DFT results

We ran r2SCAN+rVV10 on rhombohedral Na₄Sb₃AsSe₈ (space group R3̄m) and found that its formation enthalpy is -0.7 eV atom⁻¹.
We ran r²SCAN on rhombohedral europium molybdenum oxide Eu₃MoO₆ (space group R3̄) and found that its formation enthalpy is -2.9 eV atom⁻¹.
We ran r²SCAN on rhombohedral intermetallic MgHf₃Ni₈ (space group R3m) and found that its formation enthalpy is -0.4 eV atom⁻¹.
We ran r²SCAN on orthorhombic intermetallic Sr₃Cu₂Ga₉ (space group Immm) and found that its formation enthalpy is -0.4 eV atom⁻¹.
When monoclinic zinc platinum chloride ZnPtCl₆ (space group C2) is calculated with r2SCAN+rVV10, the formation enthalpy is -1.0 eV atom⁻¹.
When monoclinic yttrium vanadium germanide Y₂V₃Ge₄ (space group P2₁/c) is calculated with r²SCAN, the formation enthalpy is -0.7 eV atom⁻¹.
We ran r²SCAN on Y2Rh4Pt2B (space group I4/mmm) and found that its formation enthalpy is -0.9 eV atom⁻¹.
We ran r²SCAN on monoclinic intermetallic V₂RuPd₆ (space group C2/m) and found that its formation enthalpy is -0.2 eV atom⁻¹.
We ran r²SCAN on RbK2IrH6 (space group Fm-3m) and found that its formation enthalpy is -0.4 eV atom⁻¹.
When CoFe2PaO6 (space group Pc) is calculated with r2SCAN+U, the formation enthalpy is -2.3 eV atom⁻¹.
We ran r2SCAN+rVV10 on C16H11NO3 (space group P-1) and found that its formation enthalpy is -0.2 eV atom⁻¹.
We ran r2SCAN+U+rVV10 on monoclinic silver manganese bromide Ag₃Mn₂Br₈ (space group C2/m) and found that its formation enthalpy is -0.7 eV atom⁻¹.
We ran r²SCAN on orthorhombic intermetallic Fe₅Ni₆Pd (space group Cmmm) and found that its formation enthalpy is -0.1 eV atom⁻¹.
When monoclinic rubidium terbium plutonium sulfide Rb₂Tb₂PuS₆ (space group C2/m) is calculated with r2SCAN+rVV10, the formation enthalpy is -2.1 eV atom⁻¹.
When La2AgTe4 (space group P21/m) is calculated with r2SCAN+rVV10, the formation enthalpy is -1.3 eV atom⁻¹.
We ran r2SCAN+U on monoclinic calcium manganese tungsten oxide Ca₃Mn₂WO₉ (space group P2₁/c) and found that its formation enthalpy is -2.7 eV atom⁻¹.